Calculated properties

| Compound | Symmetry | Method | Result |
|---|---|---|---|
| Rb2CrMnAs2 | Pccm | r2SCAN+rVV10 | formation energy -0.51 eV per atom |
| tungsten tetraboride | P6₃/mmc, hexagonal | DFT (r2SCAN) | volume 8.3 Å³ per atom |